First-principles data

Crystal, Symmetry, Method, PBEsol-1/2 band gap indirectness (E_dir − E_g) [eV]
CrVO4-type InPO4, Cmcm, PBEsol-1/2, 0.23